Calculated properties

- amorphous Ga-Zn oxide (Ga:Zn = 1:2), Zn atom (bonded to 4 O; 2.54 Å from the defect) at interstitial H (charge +1; as a hydroxyl; nearest metals Ga at 2.4 Å, Zn at 2.5 Å, Zn at 2.5 Å, Zn at 2.7 Å and Zn at 2.7 Å): HSE06 on r²SCAN geometries (remark: such values missed their lab check; a learned potential made the glass; includes a lasting rearrangement of the glass) nuclear quadrupole coupling constant C_Q of ⁶⁷Zn 30.5 MHz